Task: estimate the RPBE//r2SCAN+rVV10 result for the reaction GeH4(g) → GeH3* + H* (dissociative adsorption) at facing atoms of two dimer rows (bare Si and bare Si) on clean silicon (001) surface with a 2×1 reconstruction (2.36 nm² supercell) (remark: r2SCAN+rVV10 missed its lab check on barriers; a state with two lone dangling bonds may have a lower, spin-polarized form).
Answer: surface reaction barrier from the adsorbed reactant, E_act 0.10 eV, apparent activation energy (TS relative to the separated reactants) 0.22 eV, ΔE‡_rev 1.60 eV and overall activation energy, largest rise from any state to a later one 0.22 eV

Task: estimate the rev-vdW-DF2//r2SCAN+rVV10 result for the etch step (*O)3SiH + H2O(g) → (*O)3Si(OH) + H2(g) (H2O replacing H) on α-cristobalite SiO2(101) with 4.9 single silanols per nm² (1.63 nm² cell) (remark: r2SCAN+rVV10 missed its lab check on barriers).
Answer: E(TS) − E(adsorbed reactants) 1.78 eV, E(TS) − E(separated reactants) 1.11 eV and reverse activation energy relative to the adsorbed products 2.26 eV